{"formula": "CaGa2Se4", "sg": "I422", "case": "Mg on Ga's site", "xc": "r²SCAN+rVV10 with HSE06 band edges", "remark": "further charges may be stable", "zero-phonon line for electron capture in charge state 0 [eV]": 2.13, "lattice relaxation energy for electron capture by the 0 charge state [eV]": 0.51, "mean phonon energy Eph for capture of an electron by the 0 charge state [meV]": 20, "lower limit of the Huang-Rhys parameter for electron capture at q = 0": 25.9, "classical barrier for electron capture by multiphonon emission at a center of charge 0 [eV]": 1.30, "PL band maximum ħω_max for radiative capture of a CBM electron in charge state 0 [eV]": 1.63}
{"formula": "ZnBe2Se3", "sg": "Cc", "case": "F on Se's site, site 4a at 0.14 0.1 0.39, in the growth that favours it most", "xc": "r²SCAN with HSE06 band edges", "defect formation energy of the +1 charge state for EF at the valence band edge [eV]": 0.43, "defect formation energy of the 0 charge state for EF at the valence band edge [eV]": 2.66, "defect formation energy of the -1 charge state for EF at the valence band edge [eV]": 4.37}